DFT results

Crystal, Symmetry, Functional, Compression modulus [GPa]
MoCaF5, "C2/c, monoclinic", r²SCAN+U, 74
Sn2AsP, R-3m, DFT (r2SCAN), 77
Ce2CsCl6, "P-31m, trigonal", r²SCAN+U, 10
Sn2Co2BaO7, "C2/m, monoclinic", r²SCAN+U, 160
C12H10Eu2O16, P-1, r²SCAN+rVV10, 44
Co7Y4Si6, "Im-3m, cubic", DFT (r2SCAN), 122
VZrCa2O6, "P2_1/c, monoclinic", r²SCAN+U, 177
EuBi2, Cmcm, r²SCAN+rVV10, 44